Simulation summary

tantalum-doped In2O3 (Ia-3) with [Ta_In] = 1.9×10²¹ cm⁻³ (6.25% of that sublattice), periodic array of neutral dopants, site beside 6 O, at the undoped r2SCAN lattice, site symmetry 2 by r2SCAN (remark: not checked against measurements; another form is close in energy, and other methods may prefer it) → linear lattice strain per dopant density 2.33 Å³, calculated change in the band gap from the dopants' lattice strain alone -0.076 eV
In2O3 (Ia-3) with La on 6.25% of the In sites (1.9×10²¹ cm⁻³), periodic array of neutral dopants, site beside 6 O, at the undoped r2SCAN lattice, site symmetry 2 by r2SCAN (remark: not checked against measurements; another form is close in energy, and other methods may prefer it) → linear lattice strain per dopant density 4.05 Å³, calculated change in the band gap from the dopants' lattice strain alone -0.131 eV